crystal  space group  system  functional  remark  result
MgZnGe2O6  R3  -  DFT-r2SCAN  -  hole eff. mass (directional harmonic avg.) 2.193 m0
Cd3HgZn2S6  Cm  Mg substituting for Cd (site 2 of 3), 1 in 9  SevenNet-0 (machine-learned potential)  -  substitutional energy -1.6 eV
trigonal GeTiO4  P312, No. 149  -  rigid-ion Morse (force field)  doubtful  cell volume per atom 22 Å^3/atom
monoclinic BAl3N4  Pm, No. 6  -  DFT-PBEsol  -  heat of formation -1.3 eV/atom
rhombohedral Al2CS(11-20)  R3m, No. 160  3.4-Å-thick slab  DFT-PBEsol  -  calculated band gap Eg 0.0 eV
tetragonal TaNbRu2(110)  P4/mmm, No. 123  8.7-Å-thick slab  DFT-PBE  -  E_vac − EF 4.6 eV
tetragonal hafnium silicon selenide(100)  P4/nmm, No. 129  8.9-Å-thick slab  revPBE  doubtful: it includes the strain energy of another functional's geometry  γ_surf 1.7 J/m^2
CdI2-type platinum(IV) selenide  -  sheet, 2L  DFT-PBE  -  valence band maximum below the vacuum level 4.8 eV